DFT results

With r²SCAN, we obtain for vacancy-compensated La-doped HfO2 (monoclinic, P21/c) with 6.25% La on cation sites and 1.56% vacancies on O sites (+2% biaxial strain relative to the polar phase's (001) plane, lowest-energy orientation for this phase, one Hf30La2O63 SQS cell) (remark: not checked against measurements) an energy relative to the polar Pca21 film of -58.7 meV per formula unit.
Calculations on an O atom (in C5CrO5; bonded to C; accepting an H bond from O; one of 4 alike) of the adsorbed product of the step Cr(CO)6 → Cr(CO)5* + CO on α-cristobalite SiO2(101) with 4.9 single silanols per nm² (coverage 0.61 per nm²) with PBEsol ΔSCF on r2SCAN+rVV10 geometries (remark: its lab check passed, but had no case like this; the product may have lower forms) yield a core-level O 1s binding energy (from the vacuum level of the adsorbate-free surface, calibrated to one measured line) of 538.80 eV and a core-level O 1s binding-energy shift (relative to the substrate's own line) of 0.86 eV.
With B3LYP-D4/C-PCM with no outer waters, we obtain for aqueous [Ru(C6H5N3)2(H2O)4]³⁺ (octahedral, doublet, ligand bound by 2 ring N, protonated at ring N ×2; ligand, in any protonation state: benzotriazole) a highest harmonic wavenumber of 3784 cm-1.
Calculations on the vacancy-Li pair (v_N–Li_Ga) in wurtzite GaN (No. 186) (charge 0, spin 1/2, about Cs symmetry, nucleus: Ga with 3 N at 1.89 to 1.90 Å, 3.47 Å from the atom with the most spin) with PBEsol on HSE06 geometries (remark: this charge is never the stable one; the isotropic part lacks core polarization) yield an isotropic ⁶⁹Ga hyperfine coupling a of 83.5 MHz and an axial ⁶⁹Ga hyperfine coupling b (A∥ = a + 2b) of 27.0 MHz.